Computed values

According to r²SCAN, MgPd2Al (Fm-3m) has an electronic density of states near the Fermi level (within about 0.2 eV) of 0.359 states/eV per atom, a shear modulus (VRH average) of 45.42 GPa, a modulus of elasticity (Hill average) of 122.9 GPa, a C11 of 166.7 GPa, a C12 of 124.8 GPa and a C44 of 75.76 GPa.
According to HSE, Ag2CdSiSeTe3 (Cm) ((100) plane strained biaxially by -2.4%) has a lowest zone-center optical phonon frequency (negative if imaginary) of 28.64 cm^-1.
At the HSE06+D3 level, Au2N2C2SO (Pm) (remark: doubtful: two programs disagree under rVV10) shows a lattice constant c of 6.597 Å.
At the GGA-PBEsol level, ordered ZnS0.8Se0.2 (Imm2) shows a hole eff. mass (directional harmonic avg.) of 0.362 m_e, a shear modulus (VRH average) of 33.44 GPa, a modulus of elasticity (Hill average) of 87.46 GPa, a νH of 0.308 and a longitudinal acoustic velocity (polycrystalline average) of 5.185 km s⁻¹.